crystal & space group & method & result \\
\hline
Ba$_3$Sc$_2$Cr$_2$As$_2$O$_5$ & I4/mmm, #139 & r²SCAN & plasma frequency 1.69 eV; rms Fermi velocity 2.42 ×10⁵ m/s; resistivity times mean free path 46.4 ×10⁻¹⁶ Ω m²; lowest plasma frequency 0.31 eV; highest plasma frequency 2.05 eV; resistivity times mean free path along best axis 32.1 ×10⁻¹⁶ Ω m² \\
FeNi$_3$B$_2$ & Fmm2, #42 & r²SCAN & plasma frequency 4.14 eV; rms Fermi velocity 3.08 ×10⁵ m/s; resistivity times mean free path 10.8 ×10⁻¹⁶ Ω m²; lowest plasma frequency 3.93 eV; highest plasma frequency 4.46 eV; resistivity times mean free path along best axis 8.92 ×10⁻¹⁶ Ω m² \\
LiBi & P4/mmm, #123 & r²SCAN & plasma frequency 8.72 eV; rms Fermi velocity 15.0 ×10⁵ m/s; resistivity times mean free path 10.1 ×10⁻¹⁶ Ω m²; lowest plasma frequency 5.59 eV; highest plasma frequency 9.92 eV; resistivity times mean free path along best axis 8.43 ×10⁻¹⁶ Ω m² \\
MgIn4 & I4/m & r²SCAN & plasma frequency 8.42 eV; rms Fermi velocity 13.0 ×10⁵ m/s; resistivity times mean free path 9.60 ×10⁻¹⁶ Ω m²; lowest plasma frequency 8.27 eV; highest plasma frequency 8.73 eV; resistivity times mean free path along best axis 9.19 ×10⁻¹⁶ Ω m² \\
Sc$_2$Ir$_3$Si$_5$ & Ibam, #72 & r²SCAN & plasma frequency 2.47 eV; rms Fermi velocity 3.31 ×10⁵ m/s; resistivity times mean free path 28.5 ×10⁻¹⁶ Ω m²; lowest plasma frequency 2.27 eV; highest plasma frequency 2.77 eV; resistivity times mean free path along best axis 24.5 ×10⁻¹⁶ Ω m² \\
CaCoP & P2$_1$3, #198 & r²SCAN & plasma frequency 2.25 eV; rms Fermi velocity 3.57 ×10⁵ m/s; resistivity times mean free path 35.0 ×10⁻¹⁶ Ω m² \\
KBi$_2$Cl$_8$ & Cmmm, #65 & r2SCAN+rVV10 & plasma frequency 2.25 eV; rms Fermi velocity 11.4 ×10⁵ m/s; resistivity times mean free path 111 ×10⁻¹⁶ Ω m²; lowest plasma frequency 0.05 eV; highest plasma frequency 3.89 eV; resistivity times mean free path along best axis 37.0 ×10⁻¹⁶ Ω m² \\
Cu$_4$Au$_3$Zn & Immm, #71 & r²SCAN & plasma frequency 7.42 eV; rms Fermi velocity 10.7 ×10⁵ m/s; resistivity times mean free path 9.93 ×10⁻¹⁶ Ω m²; lowest plasma frequency 7.23 eV; highest plasma frequency 7.53 eV; resistivity times mean free path along best axis 9.91 ×10⁻¹⁶ Ω m² \\
CrMnGaC & P6$_3$mc, #186 & r²SCAN & plasma frequency 1.11 eV; rms Fermi velocity 1.53 ×10⁵ m/s; resistivity times mean free path 70.2 ×10⁻¹⁶ Ω m²; lowest plasma frequency 0.83 eV; highest plasma frequency 1.22 eV; resistivity times mean free path along best axis 58.3 ×10⁻¹⁶ Ω m² \\
Sr$_2$Cu$_3$Al$_6$ & P-62m, #189 & r²SCAN & plasma frequency 3.84 eV; rms Fermi velocity 5.69 ×10⁵ m/s; resistivity times mean free path 20.5 ×10⁻¹⁶ Ω m²; lowest plasma frequency 3.03 eV; highest plasma frequency 5.08 eV; resistivity times mean free path along best axis 11.6 ×10⁻¹⁶ Ω m² \\
La$_2$ZnTe & Cmcm, #63 & r2SCAN+rVV10 & plasma frequency 1.98 eV; rms Fermi velocity 2.76 ×10⁵ m/s; resistivity times mean free path 38.0 ×10⁻¹⁶ Ω m²; lowest plasma frequency 0.56 eV; highest plasma frequency 2.71 eV; resistivity times mean free path along best axis 21.2 ×10⁻¹⁶ Ω m² \\
La$_2$AgZn & Pmm2, #25 & r²SCAN & plasma frequency 3.56 eV; rms Fermi velocity 4.44 ×10⁵ m/s; resistivity times mean free path 18.2 ×10⁻¹⁶ Ω m²; lowest plasma frequency 3.36 eV; highest plasma frequency 3.69 eV; resistivity times mean free path along best axis 16.1 ×10⁻¹⁶ Ω m² \\
LaCoIrP2 & I-4m2 & r²SCAN & plasma frequency 2.91 eV; rms Fermi velocity 3.17 ×10⁵ m/s; resistivity times mean free path 21.5 ×10⁻¹⁶ Ω m²; lowest plasma frequency 2.78 eV; highest plasma frequency 2.97 eV; resistivity times mean free path along best axis 21.5 ×10⁻¹⁶ Ω m² \\
SrCaAgSi3 & Fmmm & r²SCAN & plasma frequency 1.81 eV; rms Fermi velocity 5.04 ×10⁵ m/s; resistivity times mean free path 76.9 ×10⁻¹⁶ Ω m²; lowest plasma frequency 1.42 eV; highest plasma frequency 2.10 eV; resistivity times mean free path along best axis 59.0 ×10⁻¹⁶ Ω m² \\
Ca$_6$Pd$_2$Bi & Immm, #71 & r²SCAN & plasma frequency 2.25 eV; rms Fermi velocity 3.07 ×10⁵ m/s; resistivity times mean free path 34.7 ×10⁻¹⁶ Ω m²; lowest plasma frequency 1.52 eV; highest plasma frequency 3.17 eV; resistivity times mean free path along best axis 21.6 ×10⁻¹⁶ Ω m² \\
La$_2$Rh$_4$Ge$_3$P & P-4m2, #115 & r²SCAN & plasma frequency 3.75 eV; rms Fermi velocity 4.64 ×10⁵ m/s; resistivity times mean free path 17.2 ×10⁻¹⁶ Ω m²; lowest plasma frequency 2.73 eV; highest plasma frequency 4.17 eV; resistivity times mean free path along best axis 13.5 ×10⁻¹⁶ Ω m² \\
HfTiNb2C4 & P2/m & r²SCAN & plasma frequency 5.59 eV; rms Fermi velocity 6.66 ×10⁵ m/s; resistivity times mean free path 10.8 ×10⁻¹⁶ Ω m²; lowest plasma frequency 5.47 eV; highest plasma frequency 5.67 eV; resistivity times mean free path along best axis 10.5 ×10⁻¹⁶ Ω m² \\
Zr$_4$AlGe & P4/mcc, #124 & r²SCAN & plasma frequency 3.45 eV; rms Fermi velocity 3.59 ×10⁵ m/s; resistivity times mean free path 15.8 ×10⁻¹⁶ Ω m²; lowest plasma frequency 3.11 eV; highest plasma frequency 4.06 eV; resistivity times mean free path along best axis 12.6 ×10⁻¹⁶ Ω m² \\
Zr$_2$CuN & Cmcm, #63 & r²SCAN & plasma frequency 3.34 eV; rms Fermi velocity 4.39 ×10⁵ m/s; resistivity times mean free path 20.0 ×10⁻¹⁶ Ω m²; lowest plasma frequency 2.65 eV; highest plasma frequency 3.93 eV; resistivity times mean free path along best axis 15.4 ×10⁻¹⁶ Ω m² \\
Fe$_2$NbGe & Fm-3m, #225 & r²SCAN & plasma frequency 3.70 eV; rms Fermi velocity 4.88 ×10⁵ m/s; resistivity times mean free path 18.4 ×10⁻¹⁶ Ω m² \\
CoRhAs & P4/nmm & r²SCAN & plasma frequency 2.18 eV; rms Fermi velocity 2.07 ×10⁵ m/s; resistivity times mean free path 23.9 ×10⁻¹⁶ Ω m²; lowest plasma frequency 1.82 eV; highest plasma frequency 2.76 eV; resistivity times mean free path along best axis 16.2 ×10⁻¹⁶ Ω m² \\
Sc$_6$Ru$_7$Ga$_{16}$ & Fm-3m, #225 & r²SCAN & plasma frequency 2.60 eV; rms Fermi velocity 3.02 ×10⁵ m/s; resistivity times mean free path 24.0 ×10⁻¹⁶ Ω m² \\
Ca$_3$Pt$_8$As & R3m, #160 & r²SCAN & plasma frequency 2.92 eV; rms Fermi velocity 3.78 ×10⁵ m/s; resistivity times mean free path 22.8 ×10⁻¹⁶ Ω m²; lowest plasma frequency 2.70 eV; highest plasma frequency 3.02 eV; resistivity times mean free path along best axis 21.2 ×10⁻¹⁶ Ω m² \\
TiNi9Sb2 & P4/mmm & r²SCAN & plasma frequency 2.65 eV; rms Fermi velocity 2.11 ×10⁵ m/s; resistivity times mean free path 16.2 ×10⁻¹⁶ Ω m²; lowest plasma frequency 1.68 eV; highest plasma frequency 3.02 eV; resistivity times mean free path along best axis 12.8 ×10⁻¹⁶ Ω m² \\